orthorhombic Ga₂Sn₂Y₅ [Cmce, #64] was studied in DFT-r2SCAN, where its ε2^inter(0.5 eV) equals 43, its ε2^inter(0.75 eV) equals 41, its ε2^inter(1 eV) equals 36, its ε2^inter(1.25 eV) equals 30, its ε2^inter(1.5 eV) equals 21 and its ε2^inter(2 eV) equals 12.